Formula & Case & Functional & Remark & O 1s XPS binding energy shift (initial-state approximation) referenced to the mean of all O sites in the defect-free film [eV] & Initial-state O 1s core-level binding energy shift relative to the same atom in the defect-free structure [eV] \\
\hline
amorphous InGaZnO4 of low density (5.24 g/cm³) & O atom (bonded to 1 In and 2 Ga; 3.80 Å from the defect) at interstitial H (charge -1; as a hydroxyl; nearest metals Ga at 2.5 Å, Ga at 2.7 Å, In at 2.7 Å, Ga at 3.3 Å and Zn at 3.3 Å) & r2SCAN meta-GGA & not checked against measurements; a learned potential made the glass; metals trap two of the electrons, and in HSE06 such forms are almost never as stable as charge +1; includes a lasting rearrangement of the glass; without the cell's charged background, about 0.2 eV higher per unit of positive charge; with the core hole its sign may differ & -0.14 & -0.31 \\